Simulation summary

formula & space group & method & cell volume per atom [Å³ per atom] \\
\hline
Ta3Fe3Ni3Al2Ga & Imm2 & SevenNet-0 (machine-learned potential) & 13.2 \\